Computed values

[r2SCAN+rVV10 with spin–orbit coupling] H on Se's site in free-standing monolayer 2H-WSe2 (remark: such values missed their lab check): transition level above valence band (+1/0) = 0.16 eV, transition level below conduction band (+1/0) = 1.25 eV, transition level relative to the vacuum level (+1/0) = -4.93 eV, transition level above valence band (0/-1) = 1.14 eV, transition level below conduction band (0/-1) = 0.27 eV, transition level relative to the vacuum level (0/-1) = -3.95 eV
[r2SCAN+rVV10 on rescaled rev-vdW-DF2 geometries] Al substituting for one Zr atom at a depth of 1.1 Å in Si-terminated ZrSi2(021), axes c < a < b (remark: the same calculation in rev-vdW-DF2 missed its lab check on pure metals; reference state: metastable, as a structure with a displaced host atom lies lower): segregation energy (from the like site 4.6 Å deep, negative if this site is favored) = -1.16 eV
[HISS] interstitial hydrogen near the interface of a HfO2/SiO2 stack on Si0.75Ge0.25(001) strained to the Si lattice, 1.6 Å into the amorphous SiO2 from interface 4, the lower (001) face of Si0.75Ge0.25 against SiO2, bonded to 1 O at charge +1, bonded to 1 Si at charge -1 (remark: one site in one model; shallow levels aren't counted; probably a metastable form): stable charge with the Fermi level at the VBM of Si0.75Ge0.25 = 1 e, stable charge with the Fermi level at the CBM of Si0.75Ge0.25 = -1 e
[rev-vdW-DF2] adsorbed NH2 on ε-TaN(10-11) (N termination) (remark: this method missed its lab check): formation energy (against NH3(g) and H2(g)) = -1.95 eV
[r2SCAN-D4//ωB97X-D3(BJ)] gas-phase dissociation Ta(OEt) → Ta + OEt (remark: not checked against measurements; includes a large, rough spin-orbit shift; an atom's spin-orbit lowering may be too small; a structure keeps a stray imaginary mode): bond dissociation energy at 0 K = 4.28 eV
[transition-state theory on optB88-vdW//r2SCAN+rVV10] clean Mo(110), reaction SiMe2(C2H4CF3)(NMe2) → C7H15F3NSi* + H* (by C-H scission; SiMe2(C2H4CF3)(NMe2) = (dimethylamino)dimethyl(3,3,3-trifluoropropyl)silane), A = 1.12 nm², P = 10 Pa (remark: r2SCAN+rVV10 missed its lab check on sticking probabilities): Arrhenius activation energy of the reaction from the adsorbed state (250 °C) = 0.38 eV, log10 of the rate constant of the reaction from the adsorbed state in s⁻¹ (250 °C) = 8.8, log10 of the reverse rate constant in s⁻¹ (250 °C) = 2.4, log10 of the reaction probability per collision (250 °C) = 0.0
[ωB97M-V//ωB97X-D3(BJ)] reaction CoCl2(PH3)(g) → CoCl2(g) + PH3(g) (remark: not checked against measurements): bond dissociation energy at 0 K = 0.63 eV
[r2SCAN on HSE06 geometries] c-Si, silicon-boron pair (Si_i–B_Si), charge 0, spin 1/2, about Cs symmetry, nucleus: Si with 4 Si at 2.32 to 2.38 Å, 4.58 Å from the atom with the most spin (remark: this charge is never the stable one; rough, as it's sensitive to the k-mesh; the isotropic part lacks core polarization): isotropic ²⁹Si hyperfine coupling a = -5.08 MHz, axial ²⁹Si hyperfine coupling b (A∥ = a + 2b) = -2.68 MHz